Computed values

Formula & Space group & Case & Functional & CBO with respect to Si (HSE06) [eV] & VBO relative to Si (HSE06, positive for a VBM below that of Si) [eV] & min(CBO, VBO) vs. Si (HSE06) [eV] \\
\hline
CdCl2 & I41/amd & (101) facet, against: Si & band alignment (HSE06, as a correction to r2SCAN+rVV10) & -0.02 & 3.31 & -0.02 \\
InSbO4 & P-421m & (110) surface, against: Si & band alignment (HSE06, as a correction to r2SCAN+rVV10) & -2.01 & 3.50 & -2.01 \\